Computed values

[r2SCAN meta-GGA] Ag5AuSr6 (space group Cmmm, No. 65): NN Sr–Ag separation = 3.32 Å, NN Sr–Au separation = 3.32 Å
[r2SCAN+rVV10] Cl6K4Sn (space group R-3c, No. 167): NN Sn–Cl separation = 2.81 Å, NN K–Cl separation = 3.11 Å
[r2SCAN+rVV10] platinum(II) sulfate (PtSO4) (space group I222, No. 23): NN S–O separation = 1.49 Å, NN Pt–O separation = 2.04 Å
[r2SCAN meta-GGA] Ga4IrRh3Y2 (space group P-4m2, No. 115): NN Rh–Ga separation = 2.42 Å, NN Ir–Ga separation = 2.47 Å, NN Y–Rh separation = 3.14 Å
[r2SCAN+rVV10] AuPo2Rb (space group P4/mbm, No. 127): NN Au–Po separation = 2.77 Å, NN Rb–Po separation = 3.80 Å
[r2SCAN meta-GGA] LiMoN3Tc (space group P21/m, No. 11): NN Tc–N separation = 2.01 Å, NN Li–N separation = 2.03 Å, NN Mo–N separation = 2.05 Å
[r2SCAN meta-GGA] As2CaZr (space group R3m, No. 160): NN Zr–As separation = 2.74 Å, NN Ca–As separation = 2.95 Å
[r2SCAN+rVV10] Cl5KNOOs (space group P21/m, No. 11): NN O–N separation = 1.14 Å, NN Os–N separation = 1.75 Å, NN Os–Cl separation = 2.32 Å, NN K–Cl separation = 3.21 Å
[r2SCAN meta-GGA] Li2MgS4Sb (space group Imma, No. 74): NN Sb–S separation = 2.59 Å, NN Mg–S separation = 2.60 Å, NN Li–S separation = 2.62 Å
[r2SCAN meta-GGA] As2NV4 (space group Pbam, No. 55): NN V–N separation = 1.97 Å, NN V–As separation = 2.47 Å
[r2SCAN+rVV10] Br4In3Tl (space group Cmmm, No. 65): NN In–Br separation = 3.27 Å, NN Tl–Br separation = 3.29 Å
[r2SCAN meta-GGA] AsHf3 (space group C2/c, No. 15): NN Hf–As separation = 2.71 Å
[r2SCAN+rVV10] CaCl4NaTl (space group Imma, No. 74): NN Ca–Cl separation = 2.70 Å, NN Na–Cl separation = 2.75 Å, NN Tl–Cl separation = 3.02 Å
[r2SCAN meta-GGA] Co5Ga6Ru (space group Cmmm, No. 65): NN Co–Ga separation = 2.46 Å, NN Ru–Ga separation = 2.52 Å
[r2SCAN+rVV10] C26H24CdF2N8O10 (space group P-1, No. 2): NN Cd–O separation = 2.27 Å
[r2SCAN+rVV10] Cl4KTl2 (space group C2/m, No. 12): NN Tl–Cl separation = 2.60 Å, NN K–Cl separation = 2.94 Å